Formula  Symmetry  Case  Method  Remark  Top optical phonon [cm-1]
MgCd2Sn  P4/mmm  in the unit cell of MgAg2Sn  PBEsol  without LO-TO splitting  240